First-principles data

## Hf$_{2}$SnS$_{3}$Se$_{3}$ in P3m1, ε$_{biax}$ = -3% in the (0001) plane
r2SCAN+D3(BJ) results
lowest zone-center optical phonon frequency (negative if imaginary): 18.65 cm-1

## Sr$_{2}$ScO$_{3}$Cl in P4/nmm, +1.5% [110] uniaxial strain
r2SCAN meta-GGA results
lowest zone-center optical phonon frequency (negative if imaginary): 43.25 cm-1
average high-frequency dielectric constant: 3.562
mean long-wavelength refractive index: 1.887

## NaDyS2 in R-3m, -2% biaxial strain in the (11-20) plane
DFT (PBEsol) results
lowest zone-center optical phonon frequency (negative if imaginary): 127.6 cm-1

## calcium selenogallate in P$\bar{4}$2m
HSE06 hybrid DFT results
lowest zone-center optical phonon frequency (negative if imaginary): 66.02 cm-1

## trigonal elemental selenium in P3$_{1}$21, under 2 GPa pressure
rev-vdW-DF2 results
lowest zone-center optical phonon frequency (negative if imaginary): 134.5 cm-1
mean κ$_{lat}$ (T = 300 K): 4.167 W/m-K
in-plane (⊥ c) lattice thermal conductivity at 300 K: 3.033 W/m-K
lattice thermal conductivity in the c direction at 300 K: 6.436 W/m-K
direction-averaged lattice contribution to the thermal conductivity at 300 K with every element isotopically pure: 4.288 W/m-K
experiment: Se (P3121) at ambient pressure: thermal conductivity = 2.04 W/(m K) (300 K), thermal conductivity = 1.3 W/(m K) (in the basal plane, 300 K); Se (gray (trigonal), P3121) at ambient pressure: thermal conductivity = 4.52 W/(m K) (along c, 298 K)

## Cu3Au-type Pt$_{3}$Ti
EAM (force field) results
lowest zone-center optical phonon frequency (negative if imaginary): 92.20 cm-1

## Si$_{3}$P$_{4}$ in P6$_{3}$/m
r2SCAN meta-GGA results
lowest zone-center optical phonon frequency (negative if imaginary): -146.2 cm-1

## Pd$_{2}$PtCu in P4/mmm
N12 results
lowest zone-center optical phonon frequency (negative if imaginary): 112.4 cm-1

## LaPtBi$_{2}$ in P4/nmm
SevenNet-l3i5 (machine-learned potential) results
lowest zone-center optical phonon frequency (negative if imaginary): 17.71 cm-1

## In$_{2}$S$_{2}$Se in Imm2
BEEF-vdW results
lowest zone-center optical phonon frequency (negative if imaginary): 23.17 cm-1

## YInI$_{4}$ in C2/m
r2SCAN+rVV10 results
lowest zone-center optical phonon frequency (negative if imaginary): 29.68 cm-1

## CsAuZnSe$_{2}$ in Cmme
r2SCAN meta-GGA results
lowest zone-center optical phonon frequency (negative if imaginary): 40.85 cm-1
average high-frequency dielectric constant: 5.322
mean long-wavelength refractive index: 2.307

## PdIn$_{2}$ in R$\bar{3}$m, cell parameters taken from AgIn$_{2}$
DFT (PBEsol) results
lowest zone-center optical phonon frequency (negative if imaginary): 48.28 cm-1

## V2Mn in I4/mmm, -1.5% biaxial strain in the (110) plane
PET-OMat-S (machine-learned potential) results
lowest zone-center optical phonon frequency (negative if imaginary): 222.5 cm-1

## VRe2 in I4/mmm
DFT (PBEsol) results
lowest zone-center optical phonon frequency (negative if imaginary): 150.0 cm-1

## SnLa$_{2}$TiO$_{6}$ in P2$_{1}$/c
SevenNet-l3i5 (machine-learned potential) results
lowest zone-center optical phonon frequency (negative if imaginary): -157.1 cm-1

## CsSiSe$_{3}$ in P$\bar{1}$
DFT (PBEsol) results
lowest zone-center optical phonon frequency (negative if imaginary): 33.87 cm-1

## VNbC$_{2}$ in Pmm2
r2SCAN meta-GGA results
lowest zone-center optical phonon frequency (negative if imaginary): 95.83 cm-1

## RuPdO$_{2}$ in R$\bar{3}$m
DFT (PBEsol) results
lowest zone-center optical phonon frequency (negative if imaginary): 123.4 cm-1

## Al3InS4Se2 in Cm
DFT (PBEsol) results
lowest zone-center optical phonon frequency (negative if imaginary): 50.66 cm-1

## TaCuAl in Imma
DFT (PBEsol) results
lowest zone-center optical phonon frequency (negative if imaginary): 113.3 cm-1

## YNi$_{2}$GeAs in I4mm
HSE06 hybrid DFT results
lowest zone-center optical phonon frequency (negative if imaginary): 88.24 cm-1

## Hf$_{2}$AlSi$_{2}$ in Immm, ε$_{biax}$ = -1.6% in the (010) plane
PET-MAD-S 1.6 (machine-learned potential) results
lowest zone-center optical phonon frequency (negative if imaginary): 89.79 cm-1

## Mg$_{2}$BC$_{2}$ in I4/mmm
DFT (PBEsol) results
lowest zone-center optical phonon frequency (negative if imaginary): 221.7 cm-1